Formula	Space group	System	Functional	Result
PtIrSi	F-43m	-	PET-OMat-S (machine-learned potential)	average volume per atom 15.3 A^3/atom
SiGe	P-6m2	-	DFT (PBEsol)	Hill-averaged shear modulus GH 56.18 GPa; VRH Young's modulus 137.0 GPa; c11 167.5 GPa; c12 45.65 GPa; c13 29.40 GPa
Nd3Ni6Si2	Im-3m	-	DFT (PBE)	E_form -0.54 eV per atom
SbFeO3	R3c	FM	DFT (LDA)	a-axis lattice constant 5.351 Å; unit-cell edge length c 13.15 Å; calculated density 6.892 g/cc; average distance from each atom to its closest neighbor 1.951 Å
W2MoN3	Immm	-	MACE-MPA-0 (machine-learned potential)	lowest Γ-point phonon frequency excluding acoustic modes (imaginary reported as negative) -116.2 cm⁻¹
VMnZn	Ama2	-	DFT (PBE)	computed VBM–CBM gap 0.00 eV
copper(II) oxide (CuO)	-	sheet	DFT (PBEsol)	average distance from each atom to its closest neighbor 1.942 Å; thickness between the outermost atoms 2.729 Å; a-axis lattice constant 2.747 Å; ⟨d⟩ from the Cu site to its 3 NNs 1.942 Å
rubidium nickel trichloride (RbNiCl3)	P6_3/mmc	-	PBE+U	computed VBM–CBM gap 2.87 eV
Fe3Ni3C2	C2	[001] axis strained uniaxially by -4.5%	DFT (r2SCAN)	D(E) averaged from about 0.2 eV below to about 0.2 eV above EF 0.599 states/eV per atom; spin polarization around the Fermi energy -35.46 %; max. atomic spin moment ms 2.475 Bohr magnetons
Ag3Cu3Bi2	Pmm2	on the lattice of Ag3Cu3Sn2	DFT (PBEsol)	computed VBM–CBM gap 0.00 eV
Sc2YAlO6	P-6m2	at a pressure of 16 GPa	SevenNet-l3i5 (machine-learned potential)	average volume per atom 11.5 A^3/atom
Co3Pt2Si10	I4/mmm	(100) biaxial strain, ε = -0.5%	PET-OMat-S (machine-learned potential)	energy relative to the unstrained structure 0.576 meV per atom; mean in-plane stress σ∥ (positive = tensile) -1.279 GPa